Q: What does DFT-r2SCAN give for barringerite (Fe2P)?
A: The mass density is 7.21 g/cc, the decomposition energy ΔEd (compound minus competing phases) is 19 meV atom⁻¹, the E_coh is 4.54 eV per atom and the total density of states (TDOS) at EF is 0.44 per eV per atom.
In experiments on it, the density is 6.85 g/cm³.

Q: What does DFT-PBEsol give for Ba2Ge2C3 (C2/m)?
A: The mass density is 4.88 g/cc, the decomposition energy ΔEd (compound minus competing phases) is 36 meV atom⁻¹ and the total density of states (TDOS) at EF is 0.38 per eV per atom.

Task: estimate the DFT-r2SCAN result for MoAlB4 (P6/mmm).
Answer: mass density 5.36 g/cc, decomposition energy ΔEd (compound minus competing phases) 85 meV atom⁻¹, E_coh 5.84 eV per atom and total density of states (TDOS) at EF 0.38 per eV per atom

Q: What does r2SCAN+rVV10 give for Li2CO3·H2O (P21/c)?
A: The mass density is 2.04 g/cc, the decomposition energy ΔEd (compound minus competing phases) is 14 meV atom⁻¹ and the E_coh is 4.71 eV per atom.

Task: estimate the HSEsol result for Cu3SiTe4 (I-42m).
Answer: mass density 6.06 g/cc

Task: estimate the DFT-PBEsol result for Ba3Bi2O8 (R-3m).
Answer: mass density 6.73 g/cc and decomposition energy ΔEd (compound minus competing phases) 124 meV atom⁻¹

Q: What does DFT-r2SCAN give for PdSc15O16(SeO3)8 (P1)?
A: The mass density is 3.97 g/cc, the decomposition energy ΔEd (compound minus competing phases) is 14 meV atom⁻¹ and the E_coh is 5.71 eV per atom.

Task: estimate the DFT-PBEsol result for Hf11N12 (P-3m1).
Answer: mass density 13.32 g/cc, decomposition energy ΔEd (compound minus competing phases) 85 meV atom⁻¹ and total density of states (TDOS) at EF 0.23 per eV per atom